N loss from adsorbed MoN(PF$_{3}$) to give Mo(PF$_{3}$)* and N* on β-Mo$_{2}$N(001) with Mo/N termination by harmonic transition-state theory on r2SCAN+rVV10//rev-vdW-DF2 (remark: the same calculation in rev-vdW-DF2 missed its lab check on barriers) -> log₁₀ of the forward rate constant k$_{f}$ (s⁻¹) at 200 °C 3.7, log₁₀ of the forward rate constant k$_{f}$ (s⁻¹) at 300 °C 5.2, log₁₀ of the forward rate constant k$_{f}$ (s⁻¹) at 400 °C 6.3, log10 of the reverse rate coefficient in s⁻¹ per surface site at 300 °C, for unit coverages of the reacting species 9.0
loss of the CH$_{3}$C(O)CC(CH$_{3}$)O ligand from adsorbed Ir(CH$_{3}$C(O)CC(CH$_{3}$)O)(C$_{2}$H$_{4}$)$_{2}$, giving Ir(C$_{2}$H$_{4}$)$_{2}$* + CH$_{3}$C(O)CC(CH$_{3}$)O*, on Ir(211) by harmonic transition-state theory on RPBE//rev-vdW-DF2 -> log₁₀ of the forward rate constant k$_{f}$ (s⁻¹) at 200 °C 11.8, log₁₀ of the forward rate constant k$_{f}$ (s⁻¹) at 300 °C 12.1, log₁₀ of the forward rate constant k$_{f}$ (s⁻¹) at 400 °C 12.3, log10 of the reverse rate coefficient in s⁻¹ per surface site at 300 °C, for unit coverages of the reacting species -2.8